Within r2SCAN+rVV10, the reaction [C2H3O2]* + Zr(NMe2)4 → NMe2* + [C2H3O2]Zr(NMe2)3 (Zr(NMe2)4 = tetrakis(dimethylamido)zirconium) at a full inhibitor layer of acetic acid (bound by AcOH + OH* → C2H3O2* + H2O; 3.4 per nm²), less one molecule per cell, on a-SiO₂ (4.1 OH/nm²) (1.45 nm² supercell) (remark: not checked against measurements; an unconfirmed saddle; one patch of a glass that a learned potential made; the slab has a lower form) is found to have a ΔETS (vs. separated reactants) of -0.73 eV and a barrier height measured from the adsorbed state of 0.28 eV.

Within optB88-vdW//r2SCAN+rVV10, the reaction Hf(NEtMe)4 → C12H31HfN4* + H* (by C-H scission; Hf(NEtMe)4 = tetrakis(ethylmethylamido)hafnium) at a full inhibitor layer of acetic acid (bound by AcOH → C2H3O2* + ½ H2; 7.6 per nm²) on clean Ru(0001) surface (1.57 nm² supercell) (remark: not checked against measurements; from a constrained structure, not a true saddle; the inhibitors move aside, over an unknown barrier) is found to have a ΔETS (vs. separated reactants) of 3.15 eV, a barrier height measured from the adsorbed state of 4.07 eV and a transition-state destabilization by the inhibitor (positive if raised), inhibited minus uninhibited surface at their respective best sites of 5.78 eV.

Within r2SCAN+rVV10, the reaction O-H* + SiH3Cl → O-SiH3* + HCl on a-Al₂O₃ (7.2 OH/nm²) (1.11 nm² supercell) (remark: this method missed its lab check on barriers; a higher saddle may lie on the way; one patch of a glass that a learned potential made; other bonds change too; the saddle may be that of another motion; the slab has a lower form) is found to have a ΔETS (vs. separated reactants) of -0.43 eV.

The reaction [C4H10O3P]* + MoCl5 → Cl* + [C4H10O3P]MoCl4* at a full inhibitor layer of butylphosphonic acid (bound by BuPO3H2 → PC4H10O3* + ½ H2; 5.4 per nm²), less one molecule per cell, on clean W(110) surface (1.48 nm² supercell) was studied in r2SCAN+rVV10 (remark: not checked against measurements; the reference layer relaxed to a lower form; the top may be a constrained point on the way into the layer), where its ΔETS (vs. separated reactants) equals -2.48 eV.